Calculated properties

clean W(110) surface, surface W atom (bonded to H and 10 W, and to C and Ga of the adsorbate; 0.1 Å above the adsorbate-free surface's top heavy atom; one of 2 alike) beside intact adsorbed GaMe3, coverage 0.88 per nm²
functional: r2SCAN+rVV10
remark: at best metastable, as a reacted form is lower
interatomic distance between bonded W and H atoms: 2.23 Å
smallest bonded W–W distance: 2.74 Å
largest bond length d(W–W): 3.27 Å
W–C(ads) bond length: 2.53 Å
W–Ga(ads) bond length: 2.72 Å